| Crystal | Symmetry | Functional | Result |
|---|---|---|---|
| KHf20HTe8 | P1 | r2SCAN+rVV10 | elongation of the equilibrium crystal shape 1.01; ECS flatness 5.25; area fraction of the dominant facet family in the Wulff shape 73 %; ⟨γ⟩_Wulff 0.54 J/m^2; E_f of a 5 nm nanoparticle -0.342 eV atom⁻¹; particle sphericity from the Wulff construction 0.59 |
| Cu3O4 | P-1 | r2SCAN | mass per unit volume 5.29 g/cm3; decomposition energy (negative if stable) 69 meV atom⁻¹; cohesive energy per atom 3.89 eV atom⁻¹; DOS at EF 0.21 per eV per atom |
| SrLa2GaHf5Se3S10 | C2/m | r2SCAN | magnetization M 0.00 Bohr magnetons per atom |
| Sc6Ta2C7 | Fm-3m | r2SCAN | heat of formation -0.69 eV atom⁻¹ |